Formula  Symmetry  Theory  Volume [Å³/atom]
ZrCuSe₂  P3̄m1  DFT-PBEsol  18.4
Ti2RuNiAl2  P-6m2  PET-OMat-S (machine-learned potential)  14.5
CdBeSSe  Pmc2₁  r2SCAN+D3(BJ)  20.5
GaHfSb  P4/nmm  PET-OMat-S (machine-learned potential)  21.6